Computed values

ordered H2Mg0.5Cd0.5O2 [No. 1] was studied in r²SCAN+D3(BJ)-ATM (remark: doubtful), where its m_h* (harmonic average over directions) equals 1.250 m_e.

Within r²SCAN, FeMn2Pt2Ni4 [Immm] (remark: not the ground state; doubtful) is found to have a Hill shear modulus of 73.36 GPa, an isotropic Young's modulus in the Voigt–Reuss–Hill (VRH) scheme of 194.0 GPa, an ω_max(Γ) of the simulation cell of 279.2 cm⁻¹, a Poisson's ratio (Voigt–Reuss–Hill average) of 0.322, a longitudinal sound velocity v_l (polycrystalline) of 4.923 km/s and an aggregate shear-wave velocity V_S of 2.522 km/s.

Within optB88-vdW, Sb2S [P4/nmm] is found to have an atomic volume of 26.6 Å³/atom.

Sn2SiGe3 [No. 156] was studied in PBEsol, where its atomic volume equals 26.1 Å³/atom.